Simulation summary

Formula & Space group & Method & Remark & Mixing enthalpy with respect to P4/mmm NiFe and P4/mmm CoFe [meV per atom] \\
\hline
monoclinic Fe$_{3}$NiCo$_{2}$ & C2/m & LDA & doubtful: it includes the strain energy of another functional's geometry & 44.93 \\